Calculated properties

compound  space group  functional  ΔH_f [eV atom⁻¹]
Au8In3Sn  Cm  r2SCAN  -0.1
Ca2GeN  Cmcm  r2SCAN  -0.8
Ag5Zn6  Immm  r2SCAN  0.0
CaMg5  Cmmm  r2SCAN  0.0
K3Sb7O9S3  P63  r2SCAN  -1.3
Zr2Ga2Al  P4/mbm  r2SCAN  -0.6
Sr2Pt4AuSi3  P-4m2  r2SCAN  -0.9
CaYIrGa  Amm2  r2SCAN  -0.7
arsenic oxychloride  C2  r2SCAN+rVV10  -1.1
BaPd5Ge3  Cmcm  r2SCAN  -0.6
BaSrMg2  P4/mmm  r2SCAN  0.0
Sc2Ni3  Immm  r2SCAN  -0.4